- CdZn4Se4Te (space group Imm2): GGA-PBEsol calculated lowest direct bandgap 0.656 eV
- BaBe₂As₂ (space group I4/mmm), on the lattice of BaBe2P2: mBEEF calculated lowest direct bandgap 0.415 eV